Simulation summary

Compound  Space group  Case  Theory  Remark  Result  experiment
TaWMo4  P-3m1  -  HSE  doubtful: it includes the strain energy of another functional's geometry  formation energy from the elements -0.08 eV/atom  -
ZrCo3B  Pm-3m  -  HSE  -  atomic volume 11.1 Å^3/atom  -
MnBaSi  P4/nmm  -  r²SCAN+D3(BJ)+SOC  -  net magnetization 1.22 Bohr magnetons per atom  -
TiTaSi₂As₂  P4mm  -  MS-PBEl  -  atomic volume 15.8 Å^3/atom  -
SiGe  P-3m1  under biaxial strain of +1.5% in the (0001) plane  GFN1-xTB (tight binding)  -  calculated energy band gap 0.00 eV  Si0.5Ge0.5 (alloy, amorphous): optical gap = 1.45 eV (film, hydrogenated a-Si,Ge:H, about 50 at.% Ge, glow discharge, Tauc plot)
AlTl₄AgSe₈  P-42m  with the lattice vectors of AgIn₄AlSe₈  r²SCAN  without LO-TO splitting  ω_max(Γ) 359 cm⁻¹  -
AlGaN₂  P-4m2  under biaxial strain of +1.6% in the (001) plane  mBJ  -  calculated minimum direct band gap 3.740 eV  -
InNi₆V  P4/mmm  -  PET-OMat-S (machine-learned potential)  -  atomic volume 12.0 Å^3/atom  -
Sc₂Ge₂Se₇  C2/m  -  GGA-PBEsol  -  K0 42 GPa  -
Mo3Ag  Pm-3n  -  GGA-PBEsol  -  formation energy from the elements 0.36 eV/atom  -
TiClI₃  P6₃mc  at p = 3 GPa  r²SCAN+D3(BJ)  without LO-TO splitting  ω_max(Γ) 466 cm⁻¹  -
Ir₂TaMg  P4/mmm  -  TPSS  -  formation energy from the elements -0.52 eV/atom  -
Ga₃AlP₂Sb₂  C2  under biaxial strain of -2% in the (100) plane  GGA-PBEsol  -  elastic strain energy 6.584 meV per atom; average in-plane stress (tensile positive) -2.250 GPa  -
ScGaSrS₄  P4/nbm  with the lattice vectors of SrGaAlS₄  r²SCAN  -  wavenumber of the lowest-lying optical phonon at the Brillouin zone centre (negative if imaginary) 52.03 cm⁻¹; orientationally averaged electronic relative permittivity εr,∞ 5.087; orientationally averaged refractive index in the long-wavelength limit 2.255; birefringence n∥ − n⊥ relative to the optic axis 0.170  -
CdCaSi  F-43m  with the lattice vectors of CaMgSi  r²SCAN  -  average nearest-neighbour interatomic distance 2.917 Å; average distance from the Cd site to its 4 nearest neighbors 2.917 Å  -
Ga₂ZnY  P4/mmm  -  HSE  -  atomic volume 19.0 Å^3/atom  -